Task: estimate the r²SCAN molecular dynamics result for the recoil ejection of CuH from the surface of H-modified Cu(111) (1.5 H nm⁻² added to the bare surface) (CuH with its shared ligands kicked outward normal to the surface, its Cu bonded to 9 surface Cu atoms and its H atoms making 2 bonds to surface Cu, Cu 0.96 Å under the uppermost atom, 0.66 nm², 0 K, one run at 4.856 eV recoil).
Answer: maximum restoring force on CuH 1.98 eV/Å, CuH rise at max. force 1.50 Å, emission angle θ with respect to the surface normal as the CuH comes clear 21 deg, surface-parallel component of the CuH translational energy at escape 0.05 eV, ro-vibrational KE of CuH upon detachment from the surface 0.00 eV and lattice kinetic energy as the departing CuH clears the slab 0.12 eV